| Formula | Space group | Case | Functional | ²⁷Al C$_Q$ [MHz] | Asymmetry of the EFG tensor | Voronoi spin population of the atom [electrons] | Atomic p spin population ρ$_p$ (PAW sphere) [electrons] |
|---|---|---|---|---|---|---|---|
| alpha-Al2O3 | R-3c | Os on Al's site, charge 0, spin 1/2, about C3 symmetry, nucleus: Al with 6 O at 1.85 to 1.99 Å, 3.55 Å from the atom with the most spin, mean of 3 alike | DFT-HSE06 | -3.61 | 0.63 | 0.001 | 0.001 |